amorphous SiO2 with 4.1 OH per nm², reaction O-H* + (O)2AlMe* → (O)3Al* + CH4 (later ligand exchange; following O-H* + AlMe3 → O-AlMe2* + CH4 and then O-H* + O-AlMe2* → (O)2AlMe* + CH4; the grafted Al is bonded to two O and one OH of the surface), 1.45 nm² cell
functional: transition-state theory on ωB97M-V//r2SCAN+rVV10
remark: r2SCAN+rVV10 missed its lab check on barriers; one patch of a glass that a learned potential made
log10 of the rate coefficient for crossing the barrier, in s⁻¹, at 100 °C: -2.0
log10 of the rate coefficient for crossing the barrier, in s⁻¹, at 200 °C: 1.1
log10 of the rate coefficient for crossing the barrier, in s⁻¹, at 300 °C: 3.0
log10 of the rate coefficient for crossing the barrier, in s⁻¹, at 400 °C: 4.4

low-density amorphous InGaZnO4 (4.75 g/cm³) containing one interstitial N2 molecule, relative to gas-phase N2 with the Fermi level at the bottom of the conduction band, in the configuration beside a void that for defect charge 0 is molecular N2, one nitrogen atom bonded to no metal and the other to zinc at 2.37 Å
functional: HISS
remark: a learned potential made the glass; not checked against measurements; without dispersion; one site in one model
defect formation energy, q = 0: -0.11 eV